Simulation summary

[transition-state theory on HSE06-D3(BJ)//r²SCAN+rVV10] H/Si(100)-(2×1) with H-Si-Si-H dimers, etch step (*O)2(*SiH)SiF + HF(g) → (*O)(*SiH)SiF2 + *OH (HF breaking the Si-O back bond; O inserted in two of its back bonds), A_cell = 1.18 nm² (remark: r2SCAN+rVV10 missed its lab check on barriers): log10 of the rate of crossing the barrier in s⁻¹ (from the gas at 1 Torr, per free site, 25 °C) = -7.8, log10 of the rate of crossing the barrier in s⁻¹ (from the gas at 1 Torr, per free site, 250 °C) = -3.4, log10 of the rate of crossing the barrier in s⁻¹ (from the gas at 1 Torr, per free site, 600 °C) = -1.0, log10 of the rate constant of crossing the barrier in s⁻¹ (from the adsorbed state, 25 °C) = -3.6, log10 of the rate constant of crossing the barrier in s⁻¹ (from the adsorbed state, 250 °C) = 3.0, log10 of the rate constant of crossing the barrier in s⁻¹ (from the adsorbed state, 600 °C) = 6.5
[transition-state theory on HSE06-D3(BJ)//r²SCAN+rVV10] 4H-polytype SiC, (0001) surface with bilayer steps, remaining dangling bonds terminated by H, reaction SiH4(g) → SiH3* + H* (dissociative adsorption; SiH3 goes to the C atom and H to the Si atom) at an atom of a step's edge and a top atom bonded to it (bare C and bare Si), in-plane supercell area 2.62 nm² (remark: r2SCAN+rVV10 missed its lab check on barriers): log10 of the rate of crossing the barrier in s⁻¹ (from the gas at 1 Torr, per free site, 1100 °C) = 3.8, log10 of the rate of crossing the barrier in s⁻¹ (from the gas at 1 Torr, per free site, 1350 °C) = 3.7, log10 of the rate of crossing the barrier in s⁻¹ (from the gas at 1 Torr, per free site, 1600 °C) = 3.6, log10 of the rate constant of crossing the barrier in s⁻¹ (from the adsorbed state, 1100 °C) = 11.1, log10 of the rate constant of crossing the barrier in s⁻¹ (from the adsorbed state, 1350 °C) = 11.1, log10 of the rate constant of crossing the barrier in s⁻¹ (from the adsorbed state, 1600 °C) = 11.1
[transition-state theory on RPBE//r²SCAN+rVV10] clean Si(001)-2×1, reaction GeH4(g) → GeH3* + H* (dissociative adsorption; GeH3 goes to the Ge atom and H to the Si atom) at neighbouring atoms of two dimers in one row (bare Si and bare Ge), 2.36 nm² cell (remark: r2SCAN+rVV10 missed its lab check on barriers; a state with two lone dangling bonds may have a lower, spin-polarized form): log10 of the rate of crossing the barrier in s⁻¹ (from the gas at 1 Torr, per free site, 400 °C) = -1.3, log10 of the rate of crossing the barrier in s⁻¹ (from the gas at 1 Torr, per free site, 600 °C) = -0.3, log10 of the rate of crossing the barrier in s⁻¹ (from the gas at 1 Torr, per free site, 800 °C) = 0.4, log10 of the rate of crossing the barrier in s⁻¹ (from the gas at 1 Torr, per free site, 1000 °C) = 0.9
[transition-state theory on RPBE//r²SCAN+rVV10] α-cristobalite SiO2(101) with 4.9 single silanols per nm², reaction O-Hf(OEt)3* + H2O → O-Hf(OH)(OEt)2* + EtOH (co-reactant's ligand exchange; following O-H* + Hf(OEt)4 → O-Hf(OEt)3* + EtOH; the grafted Hf is bonded to one O and one OH of the surface), 1.63 nm² cell (remark: r2SCAN+rVV10 missed its lab check on barriers; the products lie above the transition state): log10 of the rate of crossing the barrier in s⁻¹ (from the gas at 1 Torr, per free site, 300 °C) = 2.5, log10 of the rate of crossing the barrier in s⁻¹ (from the gas at 1 Torr, per free site, 400 °C) = 2.4, log10 of the rate constant of crossing the barrier in s⁻¹ (from the adsorbed state, 100 °C) = 10.0, log10 of the rate constant of crossing the barrier in s⁻¹ (from the adsorbed state, 200 °C) = 10.5, log10 of the rate constant of crossing the barrier in s⁻¹ (from the adsorbed state, 300 °C) = 10.9, log10 of the rate constant of crossing the barrier in s⁻¹ (from the adsorbed state, 400 °C) = 11.1